Computed values

## c-silicon, (Ge_Si–S_Si) defect complex, charge +1, spin 1/2, about C3v symmetry, nucleus: Si with 4 Si at 2.35 to 2.36 Å, 3.65 Å from the atom with the most spin, mean of 3 alike
PBEsol on HSE06 geometries results
remark: the isotropic part lacks core polarization
²⁹Si isotropic hyperfine coupling constant: -17.3 MHz
anisotropic ²⁹Si hyperfine constant b (A∥ = a + 2b): -1.24 MHz

## penetration of atomic oxygen into the silicon-terminated (021) surface of ZrSi2, axes c < a < b, the most weakly bound atom of an adsorbed layer of 9.8 O atoms/nm² (6 per cell), with the others left on the surface, from its most stable site up to 2.58 Å deep to that 2.58 to 5.16 Å deep
RPBE on rescaled rev-vdW-DF2 geometries results
remark: not checked against measurements; metastable, as a structure with a displaced host atom lies lower
overall ΔE‡ (no ZPE correction): 2.45 eV

## elementary step CH3CH2CH2CH* → CH3CH2CH2C* + H* at the Co/Si-terminated (110) surface of CoSi2
harmonic transition-state theory on optB88-vdW//rev-vdW-DF2 results
remark: the same calculation in rev-vdW-DF2 missed its lab check on barriers
200 °C forward rate constant, log10(k/s⁻¹): -0.2
300 °C forward rate constant, log10(k/s⁻¹): 2.2
400 °C forward rate constant, log10(k/s⁻¹): 3.9
base-10 logarithm of the per-site reverse rate constant in s⁻¹ at 300 °C and unit coverages: 5.4

## tetragonal molybdenum disilicide (I4/mmm), vanadium interstitial
optB86b-vdW on r2SCAN geometries results
remark: not checked against measurements; may not be converged with the cell's size
solution energy of V relative to bulk V: 5.61 eV

## amorphous oxide of In and Zn in the atomic ratio 2:1, Zn atom (bonded to 4 O at 1.94 to 2.01 Å), sample 6, generated by quenching, no defect introduced
HSE06 on r2SCAN geometries results
remark: such values missed their lab check; a learned potential made the glass
nuclear quadrupole coupling constant C_Q of ⁶⁷Zn: -8.6 MHz

## IrO(CH2CHCHCH2)* → Ir(CH2CHCHCH2)* + O* on Ir(100)
harmonic transition-state theory on rev-vdW-DF2 results
remark: this method missed its lab check on barriers
200 °C forward rate constant, log10(k/s⁻¹): 5.9
300 °C forward rate constant, log10(k/s⁻¹): 7.1
400 °C forward rate constant, log10(k/s⁻¹): 7.9
base-10 logarithm of the per-site reverse rate constant in s⁻¹ at 300 °C and unit coverages: 5.9

## the second transition state in the aqueous cleavage of the Sn-O bond of Sn(OH)3-OZn(OH)(H2O)2 (a cluster model of an oxide of In, Ga, Zn or Sn, such as IGZO or ITO) by H2O2 (keeping its O-O bond), 3 further explicit waters, etchant at 1 mol/L, a path on which the metal first binds the new group; at this point: 2 H transfers
ωB97M-V/SMD//B3LYP-D4 results
Wiberg bond index (WBI) for the Sn-O bond to the departing group: 0.45
q_IAO(leaving O): -0.99 e

## 4H-SiC(0001):OH (all top Si atoms singly terminated), Zr atom (bonded to 4 N, and to O of the surface) of intact adsorbed Zr(NMe2)4, adsorption density 1.02 nm⁻²
PBEsol ΔSCF on r2SCAN+rVV10 geometries results
remark: its lab check passed, but had no case like this; an idealized termination; its calibration, in a metal, may not carry over; at best metastable, as a reacted form is lower; less sure for a transition metal in a compound
EB(Zr 3d5/2) (adsorbate-free surface E_vac = 0, calibrated to one experimental line): 185.04 eV

## cubic gallium arsenide, (O_As–Si_As) defect complex, charge 0, Cs symmetry, local vibrational mode: the 5th highest of 6, mainly a stretch of Ga-Si
DFT (r2SCAN) results
proportion of the vibrational mode's kinetic energy localised on the silicon of the defect: 0.72
fraction of the mode's kinetic energy on a Ga atom 2.40 Å from the defect's Si atom: 0.14
fraction of the mode's kinetic energy on a Ga atom 2.34 Å from the defect's Si atom: 0.09
angle between ⟨110⟩ and the displacement of the defect Si atom: 16 °

## RuSi (Pm-3m), Y on Ru's site
optB86b-vdW on r2SCAN geometries results
remark: not checked against measurements; may not be converged with the cell's size
defect formation energy of dissolved Y, chemical potentials fixed by bulk Y and bulk Ru: 3.21 eV

## elementary step Si2H6(ads) → SiH3SiH2(ads) + H(ads) on CO-precovered (5.7 nm⁻²) δ-Ni2Si(100) with Ni termination, indexed in the b < a < c setting, periodic surface cell of 1.05 square nanometres
rev-vdW-DF2 results
remark: not checked against measurements; an adsorbate has partly split; it may split as it lands; the layer rearranges into a higher form than its reference, and a lower one may exist
ΔE of reaction with adsorbates at infinite separation: -0.22 eV

## monoclinic IGZO (P2/m), (Hf_In–V_Ga) defect complex, with cation order, In site, 6×O, ⟨d⟩ = 2.19 Å, m = 0 μB (q = +2), 1 μB (q = +1), metastable structures for q = +2 and q = +1
HISS results
remark: the same atoms are lower as another defect; the spin is unsure; may be a broken-symmetry spin state; an unsure charge correction; such values missed their lab check
free-to-bound emission linewidth at 0 K (electron capture in charge state +2): 0.50 eV

## wurtzite AlN (P63mc), Ca on Al's site next to Mg on Al's site, charge -1, spin 1/2, about Cs symmetry, nucleus: Al with 4 N at 1.86 to 1.89 Å, 1.86 Å from the atom with the most spin, mean of 2 alike
r2SCAN on HSE06 geometries results
quadrupole coupling constant CQ(²⁷Al): -3.86 MHz
Voronoi atomic spin population ρ: -0.004 electrons

## TiN(111) with NH adsorbed at 100% of the lattice positions that the next N atoms would occupy, Si atom (in SiH3; bonded to 3 H, and to N of the surface) of the adsorbed product of the step N-H* + SiH3(NiPr2) → N-SiH3* + HNiPr2, adsorption density 1.08 nm⁻²
r2SCAN ΔSCF on r2SCAN+rVV10 geometries results
remark: its lab check passed, but had no case like this; an idealized termination; the product may have lower forms; the hole is probably overscreened in this small cell
Si 2p3/2 core-level binding energy (CLBE, Fermi-level reference, aligned to one measured peak): 101.07 eV

## amorphous Si3N4 with 4.3 NH2 and 4.3 NH per nm², O atom (in C11H20O2; bonded to H and C; donating an H bond to O) of reacted 2,2,6,6-tetramethyl-3,5-heptanedione (enol) (inserted into a surface Si-N bond), coverage 0.43 per nm²
r2SCAN on r2SCAN+rVV10 geometries results
remark: one small patch, and a learned potential made the glass; the surface is metastable, as it has a lower form; other products may be lower
net Bader charge of the oxygen atom in the ground state: -1.25 e
final-state partial charge on O from Bader analysis, including the charge of the core hole: -0.74 e
Bader electron gain ΔN of the adsorbate in response to core ionization (overestimates the transferred charge): 0.16

## non-crystalline In–Ga–Zn oxide with [In]:[Ga]:[Zn] = 1:2:1, O atom (neighbours Ga at 1.78 Å (which has 4 O), Ga at 1.80 Å (4 O); 3.77 Å from the defect) at an O vacancy (charge 0; the missing O was bonded to 1 In and 2 Ga; nearest metals Ga at 1.4 Å, Ga at 1.5 Å, In at 3.3 Å, In at 3.4 Å and Ga at 3.5 Å)
DFT (r2SCAN) results
remark: not checked against measurements; a learned potential made the glass; includes a lasting rearrangement of the glass; with the core hole its sign may differ
ΔEB(O 1s, initial state) with respect to the pristine-film O average: -0.69 eV
O 1s binding energy shift in the initial-state approximation, relative to the same atom without the defect: -0.64 eV